- Fe (Fm-3m), neutral Fe interstitial, 27-atom cell, from the pure elements: PBEsol (remark: doubtful: the reference from which the result counts may be unsound) formation energy E_f 4.91 eV
- Ti2AlN (P63/mmc), neutral Al self-interstitial (Al_i), pure-element reservoirs, 32-atom supercell: PBEsol formation energy E_f 3.32 eV
- WSiC2 (P3m1), neutral W vacancy (site 1 of 2), under -0.5% of biaxial strain in the (0001) plane (on the ordered crystal's own axes), 32-atom cell, from the pure elements: PBEsol formation energy E_f 3.57 eV
- PtTe2 (P-3m1), neutral H interstitial (H_i), 27-atom host supercell, Pt-rich regime: LDA (remark: doubtful: it includes the strain energy of another functional's geometry) formation energy E_f 0.45 eV
- ZrHf3O8 (Pmmm), neutral Zr-on-Hf antisite (site 3 of 3), 24-atom cell, from the pure elements: PBEsol (remark: doubtful) formation energy E_f 0.42 eV
- Ga2AlP2As (P3m1), neutral Al self-interstitial (Al_i), pure-element reservoirs, 24-atom supercell: r2SCAN (remark: doubtful) formation energy E_f 4.40 eV
- Si3C (P3m1), neutral Si on the C site (SiC) (site 1 of 3), 36-atom host supercell, C-rich regime: PBE formation energy E_f -0.79 eV
- Ta3TiC4 (Pm-3m), neutral Ti on the Ta site (TiTa), pure-element reservoirs, 32-atom supercell: PBE formation energy E_f -0.72 eV
- ordered In0.6Al0.4As (R3m), neutral In on the Al site (InAl) (site 1 of 2), pure-element reservoirs, 40-atom supercell: r2SCAN+rVV10 formation energy E_f 0.37 eV
- ordered SnS1.25Se0.75 (R3m), neutral Se vacancy (VSe), pure-element reservoirs, 24-atom supercell: PBEsol formation energy E_f 1.41 eV
- double perovskite Ba2NaOsO6, neutral H interstitial (H_i), pure-element reservoirs, 30-atom supercell: MACE-MPA-0 (machine-learned potential) formation energy E_f -0.68 eV
- IrPt3Si4 (Pm), neutral Si on the Pt site (SiPt) (site 3 of 3), pure-element reservoirs, 32-atom supercell: PBE formation energy E_f 2.97 eV